Formula	Space group	Method	Remark	E_f [eV per atom]
monoclinic V2Se5	P2_1/m	rev-vdW-DF2	-	-0.39
tetragonal DyCu2Sn2	I4/mmm	BEEF-vdW	doubtful: it includes the strain energy of another functional's geometry	-0.25